Compound; System; Theory; Remark; Result
(-111) face of bare monoclinic HfO₂; ordered monolayer of the phosphonic acid C2H7O3P (R-PO(OH)2 → RPO3H* + H*, R = ethyl, H* on a surface anion), molecular coverage 2.29 nm⁻², 1 per periodic cell; BEEF-vdW on rev-vdW-DF2 geometries; "not checked against measurements; protons moved, so the layer isn't quite the equation's product"; average reaction energy per adsorbate (uncoated surface and gas as reference, negative = favourable) -3.10 eV
clean gold (111) surface; ordered monolayer of the phosphonic acid C8H19O3P (R-PO(OH)2 → RPO3H* + ½ H2, R = octyl), molecular coverage 4.58 nm⁻², 1 per periodic cell; r²SCAN+rVV10 on rev-vdW-DF2 geometries; "not checked against measurements; without the herringbone reconstruction"; "average reaction energy per adsorbate (uncoated surface and gas as reference, negative = favourable) -1.21 eV; WF of the uncoated surface 5.25 eV"
4H-SiC(0001), with one OH on each top Si atom; ordered monolayer of the silanetriol C12H28O3Si (O-H* + R-Si(OH)3 → O-Si(OH)2R* + H2O, R = dodecyl), molecular coverage 4.88 nm⁻², 2 per periodic cell; r²SCAN+rVV10 on rev-vdW-DF2 geometries; "not checked against measurements; on the hexagonally stacked one of this polytype's two terraces; the silanes aren't cross-linked"; average reaction energy per adsorbate (uncoated surface and gas as reference, negative = favourable) -0.85 eV
bare anatase TiO₂(101) slab; ordered monolayer of the amine C4H11N (R-NH2 → RNH2*, R = butyl), molecular coverage 3.45 nm⁻², 2 per periodic cell; rev-vdW-DF2; not checked against measurements; "average reaction energy per adsorbate (uncoated surface and gas as reference, negative = favourable) -1.46 eV; area-normalized reaction energy with respect to the uncoated substrate and the vapor (negative values favorable) -5.0 eV/nm²"
clean copper (100) surface; ordered monolayer of the thiol C8H18S (R-SH → RS* + ½ H2, R = octyl), molecular coverage 4.51 nm⁻², 2 per periodic cell; optB88-vdW on rev-vdW-DF2 geometries; "not checked against measurements; without the metal adatoms that real thiolates bind"; average reaction energy per adsorbate (uncoated surface and gas as reference, negative = favourable) -2.22 eV
clean molybdenum (110) surface; ordered monolayer of the phosphonic acid C12H24F3O3P (R-PO(OH)2 → RPO3H* + ½ H2, R = 12,12,12-trifluorododecyl), molecular coverage 4.77 nm⁻², 1 per periodic cell; r²SCAN+rVV10 on rev-vdW-DF2 geometries; not checked against measurements; "average reaction energy per adsorbate (uncoated surface and gas as reference, negative = favourable) -4.10 eV; WF of the uncoated surface 4.76 eV"
bare TiN(100); ordered monolayer of the carboxylic acid C13H10O2 (R-COOH → RCOO* + ½ H2, R = biphenyl-4-yl), 3.2 molecules per nm², 2 per cell; r²SCAN+rVV10 on rev-vdW-DF2 geometries; not checked against measurements; "average reaction energy per adsorbate (uncoated surface and gas as reference, negative = favourable) -3.10 eV; WF of the uncoated surface 2.79 eV"
clean tantalum (110) surface; ordered monolayer of the phosphonic acid C12H27O3P (R-PO(OH)2 → RPO3* + H2, R = dodecyl), molecular coverage 5.21 nm⁻², 2 per periodic cell; BEEF-vdW on rev-vdW-DF2 geometries; not checked against measurements; "average reaction energy per adsorbate (uncoated surface and gas as reference, negative = favourable) -3.76 eV; WF of the uncoated surface 5.01 eV"
clean Cu₂O(111) surface; ordered monolayer of the phosphonic acid C4H11O3P (R-PO(OH)2 → RPO3H* + H*, R = butyl, H* on a surface anion), molecular coverage 3.23 nm⁻², 1 per periodic cell; optB88-vdW on rev-vdW-DF2 geometries; "not checked against measurements; a non-stoichiometric surface may be more stable; includes a rearrangement of the surface"; average reaction energy per adsorbate (uncoated surface and gas as reference, negative = favourable) -2.70 eV
bare monoclinic ZrO2(-111); ordered monolayer of the carboxylic acid C13H26O2 (R-COOH → RCOO* + H*, R = dodecyl, H* on a surface anion), 4.51 molecules per nm², 2 per cell; rev-vdW-DF2; not checked against measurements; "average reaction energy per adsorbate (uncoated surface and gas as reference, negative = favourable) -2.83 eV; area-normalized reaction energy with respect to the uncoated substrate and the vapor (negative values favorable) -12.8 eV/nm²"
(001) face of bare monoclinic WO₃; ordered monolayer of the carboxylic acid C13H26O2 (R-COOH → RCOO* + H*, R = dodecyl, H* on a surface anion), molecular coverage 1.84 nm⁻², 1 per periodic cell; optB88-vdW on rev-vdW-DF2 geometries; "not checked against measurements; protons moved, so the layer isn't quite the equation's product"; average reaction energy per adsorbate (uncoated surface and gas as reference, negative = favourable) -2.59 eV
clean tungsten (110) surface; ordered monolayer of the phosphonic acid C6H6F9O3P (R-PO(OH)2 → RPO3H* + ½ H2, R = 1H,1H,2H,2H-perfluorohexyl), molecular coverage 2.83 nm⁻², 1 per periodic cell; rev-vdW-DF2; not checked against measurements; "average reaction energy per adsorbate (uncoated surface and gas as reference, negative = favourable) -2.85 eV; area-normalized reaction energy with respect to the uncoated substrate and the vapor (negative values favorable) -8.1 eV/nm²; WF of the uncoated surface 5.11 eV"
clean ruthenium (0001) surface; ordered monolayer of the alcohol C8H18O (R-OH → RO* + ½ H2, R = octyl), molecular coverage 5.29 nm⁻², 1 per periodic cell; optB88-vdW on rev-vdW-DF2 geometries; not checked against measurements; average reaction energy per adsorbate (uncoated surface and gas as reference, negative = favourable) -1.60 eV
β-Si3N4(0001) with 6.0 OH and 6.0 NH per nm²; ordered monolayer of the silanetriol C4H12O3Si (O-H* + R-Si(OH)3 → O-Si(OH)2R* + H2O, R = butyl), 2 molecules per nm², 1 per cell; BEEF-vdW on rev-vdW-DF2 geometries; "not checked against measurements; the silanes aren't cross-linked"; average reaction energy per adsorbate (uncoated surface and gas as reference, negative = favourable) -0.83 eV
bare (0001)-oriented α-Al₂O₃ substrate; ordered monolayer of the phosphonic acid C12H27O3P (R-PO(OH)2 → RPO3H* + H*, R = dodecyl, H* on a surface anion), molecular coverage 5.11 nm⁻², 1 per periodic cell; rev-vdW-DF2; "not checked against measurements; protons moved, so the layer isn't quite the equation's product; includes a rearrangement of the surface"; "average reaction energy per adsorbate (uncoated surface and gas as reference, negative = favourable) -4.26 eV; area-normalized reaction energy with respect to the uncoated substrate and the vapor (negative values favorable) -21.8 eV/nm²"
clean silver (111) surface; ordered monolayer of the thiol C2H6S (R-SH → RS* + ½ H2, R = ethyl), molecular coverage 4.63 nm⁻², 1 per periodic cell; BEEF-vdW on rev-vdW-DF2 geometries; "not checked against measurements; without the metal adatoms that real thiolates bind"; average reaction energy per adsorbate (uncoated surface and gas as reference, negative = favourable) -0.44 eV